DFT results

formula  system  method  remark  result
the reaction CH3CH2CH2CH2* → CH3CH2CH2CH* + H* on Ir(100)  -  optB88-vdW//rev-vdW-DF2  not checked against measurements  reaction energy relative to isolated adsorbed species, without coadsorbate interactions -0.34 eV
β-Si<sub>3</sub>N<sub>4</sub>(0001) with NH<sub>2</sub> and NH coverages of 6.0 and 6.0 nm⁻²  etch step (*N)2SiF2 + HCl(g) + H2O(g) → (*N)SiClF2 + *NH + H2O(g) (HCl breaking the Si-N back bond, with H2O as the proton's relay; once the site has reacted with 1 HF; the site also has a dative bond to *NH2), simulation cell of 1.50 nm²  RPBE//r2SCAN+rVV10  not checked against measurements; other bonds change too  ΔE<sub>rxn</sub> (separated reactants → separated products, best site found) -0.93 eV
MgF<sub>2</sub>(110)  ligand transfer F* + AlCl3 → Cl* + AlFCl2, which hands Cl to a top Mg atom (originally bonded to 5 F), surface area of 1.58 nm² per cell  ωB97M-V//r2SCAN+rVV10  not checked against measurements; the ligand ends on another atom  ΔE<sub>r</sub> from isolated reactants to desorbed products 0.09 eV
surface reaction Al(hfac)(CH<sub>3</sub>)<sub>2</sub>(a) → Al(CH<sub>3</sub>)<sub>2</sub>(a) + hfac(a) on Rh(100)  hfac: hexafluoroacetylacetonate  optB88-vdW//rev-vdW-DF2  this method puts whole depositions too far uphill  reaction energy relative to isolated adsorbed species, without coadsorbate interactions 0.70 eV
bond scission of adsorbed CH<sub>3</sub>CH<sub>2</sub>CH<sub>3</sub> that gives CH<sub>3</sub>CH<sub>2</sub>CH<sub>2</sub>* and H* on platinum (111)  -  RPBE//rev-vdW-DF2  not checked against measurements  reaction energy relative to isolated adsorbed species, without coadsorbate interactions 0.18 eV
stepped Si(001)-2x1:H surface, SB steps, rebonded edge structure  reaction SiH3(g) + H* → SiH4(g) (abstraction by a radical) at a surface Si atom that is rebonded to a step, A = 4.73 nm² per surface cell  r2SCAN+rVV10  not checked against measurements  reaction energy after desorption of the gaseous product, relative to the separated reactants -0.49 eV; E<sub>rxn</sub> with the gaseous product still adsorbed, relative to the separated reactants -0.72 eV; product desorption energy 0.24 eV
elementary step Ru(OH)* → Ru* + OH* on the Al/Ru-terminated RuAl(110) slab  -  optB88-vdW//rev-vdW-DF2  this method puts whole depositions too far uphill  reaction energy relative to isolated adsorbed species, without coadsorbate interactions 0.01 eV
reaction SiH2I2* → SiH2I* + I* on Si-terminated CoSi2(111) precovered with 2.7 Me-amd per nm²  1.49 nm² cell, Me-amd: N,N'-dimethylacetamidinate  rev-vdW-DF2  not checked against measurements; the layer rearranges into a lower form than its reference; an adsorbed state may be short-lived; the layer has a lower arrangement that the search missed  reaction energy relative to isolated adsorbed species, without coadsorbate interactions -1.61 eV
surface step NH<sub>3</sub>* + F* → NH<sub>2</sub>* + HF* on the Al/Cu-terminated (101) surface of θ-CuAl<sub>2</sub>  -  RPBE//rev-vdW-DF2  not checked against measurements  reaction energy relative to isolated adsorbed species, without coadsorbate interactions 1.21 eV
hydroxylated β-Ga2O3(010), with 5.8 terminal OH and 5.8 bridging OH per nm²  reaction O-H* + In(acac)3 → O-In(acac)2* + Hacac (first ligand exchange), 1.37 nm² cell  HSE06-D3(BJ)//r2SCAN+rVV10  not checked against measurements  reaction energy after desorption of the gaseous product, relative to the separated reactants -0.95 eV; reaction energy from separated reactants to separated products, best site found -1.34 eV; E<sub>rxn</sub> with the gaseous product still adsorbed, relative to the separated reactants -1.57 eV; product desorption energy 0.61 eV
reaction Sc(CH3C(O)CHC(CH2)O)(acac)* → Sc(acac)* + CH3C(O)CHC(CH2)O* on Sc/Si-terminated ScSi(010) (axes c < a < b)  acac: acetylacetonate  RPBE//rev-vdW-DF2  this method puts whole depositions too far uphill  reaction energy relative to isolated adsorbed species, without coadsorbate interactions 1.51 eV
the reaction N2H4* → NH2NH* + H* on Ru(10-15) precovered with 5.9 C2H5 per nm²  1.35 nm² cell  optB88-vdW//rev-vdW-DF2  not checked against measurements; the layer rearranges into a lower form than its reference; the layer rearranges into a higher form than its reference, and a lower one may exist; the layer has a lower arrangement that the search missed; the search may have missed a lower arrangement of the layer  reaction energy relative to isolated adsorbed species, without coadsorbate interactions -0.46 eV
reaction Si3H8* → SiH3SiHSiH3* + H* on Si-terminated tetragonal MoSi2(112) precovered with 3.6 (Cp) per nm²  in-plane cell area 1.65 nm²  RPBE//rev-vdW-DF2  not checked against measurements; the layer rearranges into a higher form than its reference, and a lower one may exist; the search may have missed a lower arrangement of the layer  reaction energy relative to isolated adsorbed species, without coadsorbate interactions 1.18 eV
W(110) with 0.9 Cl per nm² on its terrace  etch step *WCl2 + *Cl → WCl3(g) (the W is an adatom, and takes Cl from the terrace), 1.13 nm² cell  rev-vdW-DF2//r2SCAN+rVV10  not checked against measurements; the open-shell product is less sure  ΔE to the separated products 6.65 eV
hydroxylated α-cristobalite SiO<sub>2</sub>(101) (single silanols, 4.9 OH/nm²)  reaction O-AlMe2* + Me2NNH2 → O-AlMe(NHNMe2)* + CH4 (co-reactant's ligand exchange; following O-H* + AlMe3 → O-AlMe2* + CH4; the grafted Al is bonded to one O and one OH of the surface), in-plane supercell area of 1.63 nm²  HSE06-D3(BJ)//r2SCAN+rVV10 with a ωB97M-V cluster correction  not checked against measurements  net energy change for adsorption plus surface reaction, starting from separated reactants and excluding product desorption -0.89 eV
Si<sub>2</sub>H<sub>6</sub>* → 2 SiH<sub>3</sub>* on F-precovered Mo(110) (7.1 F/nm²)  in-plane cell area 1.12 nm²  r2SCAN+rVV10//rev-vdW-DF2  not checked against measurements; the layer rearranges into a higher form than its reference, and a lower one may exist; an adsorbate has partly split; an adsorbed state may be short-lived; it may split as it lands  reaction energy relative to isolated adsorbed species, without coadsorbate interactions 0.01 eV
reaction Al(acac)* → Al* + acac* on Al/Cu-terminated η2-CuAl(001) (axes b < c < a)  acac: acetylacetonate  r2SCAN+rVV10//rev-vdW-DF2  this method puts whole depositions too far uphill  reaction energy relative to isolated adsorbed species, without coadsorbate interactions 0.54 eV
SiH<sub>3</sub>(ads) → SiH<sub>2</sub>(ads) + H(ads) on HfSi(210) (Si termination, b < c < a setting)  -  RPBE//rev-vdW-DF2  not checked against measurements  reaction energy relative to isolated adsorbed species, without coadsorbate interactions 0.07 eV
Si<sub>44</sub>O<sub>66</sub> model of amorphous SiOₓ with x = 1.5  reaction Si-O + H2 → Si-H + H-O of one molecule with one Si-O bond, at one 1.65 Å bond picked for a low product, with the attacked Si bonded to 2 O and 2 Si, and the leaving O to 2 Si at an angle of 153° to the bond  PBE0-D3(BJ) on r2SCAN+rVV10 geometries  the same calculation in r2SCAN+rVV10 missed its lab check on reaction energies; the glass is a bond-switching model  reaction energy relative to the gas-phase molecule and the pristine glass (negative = exothermic) 0.52 eV